First-principles data

crystal  symmetry  system  functional  remark  result
Al3Ga2P2As3  Cm  -  HLE17  -  CBM effective mass 0.15 m_e
NbSe₃TeZr  Pm, #6  -  r²SCAN+rVV10  -  electronic density of states near the Fermi level (within about 0.4 eV) 0.491 states/eV per atom
HgTe₆Zn₅  P3m1, #156  -  DFT-LDA  -  hole effective mass mh* harmonically averaged over directions 0.175 m_e
Fe₂Ni₄Pt  Imm2, #44  -  r2SCAN meta-GGA  -  ΔEf -0.11 eV atom⁻¹
Ge₂Hf₂Nb  P4/mbm, #127  -  r2SCAN meta-GGA  -  electronic density of states near the Fermi level (within about 0.2 eV) 0.388 states/eV per atom
CrN₂W  Pmm2, #25  -  AM05  -  electronic density of states near the Fermi level (within about 0.2 eV) 0.632 states/eV per atom; average band velocity magnitude at EF 3.314 10⁵ m/s
ordered Si₁.₅Ge₀.₅C₃  Cm, #8  under uniaxial strain of +1.2% in the [100] direction  HSE06 hybrid DFT  -  computed lowest direct band-gap energy E_dir 1.796 eV; 50th-percentile optical transition energy 7.971 eV
Al₃Pd₅  Cmmm, #65  -  mBEEF  -  electronic density of states near the Fermi level (within about 0.4 eV) 0.307 states/eV per atom
As₂Ba₃Be₃H₃P  R3, #146  biaxially strained by +0.8% in the (10-10) plane  DFT (PBEsol)  doubtful  CBM effective mass 1.30 m_e
NbZrSTe3  P3m1  -  rVV10  -  electronic density of states near the Fermi level (within about 0.2 eV) 0.766 states/eV per atom; GH 20.27 GPa; E_Hill 50.76 GPa; elastic stiffness constant C11 82.84 GPa; elastic stiffness constant C12 21.41 GPa; elastic stiffness constant C13 16.59 GPa
VTaCSe2  P3m1  -  r²SCAN+D3(BJ)  -  electronic density of states near the Fermi level (within about 0.2 eV) 0.229 states/eV per atom
Fe2PtPdNi2  P4/mmm  -  PET-OMat-S (machine-learned potential)  -  ΔEf -0.07 eV atom⁻¹
F₆Fr₂Pd  Fm-3m, #225  -  DFT (PBEsol)  -  50th-percentile optical transition energy 10.22 eV
Ge₂IrNiSi₂Zr₄  Cm, #8  -  HSE06 hybrid DFT  -  electronic density of states near the Fermi level (within about 0.2 eV) 0.373 states/eV per atom
Pt5Ni  P4/mmm  no spin  vdW-DF2  doubtful: it includes the strain energy of another functional's geometry  relative energy E_rel (FM-initialized state taken as zero) 42.92 meV per Ni atom
Sb2AsS2  C2/m  +1.5% biaxial strain in the (100) plane  MN12-SX  -  computed band gap 1.03 eV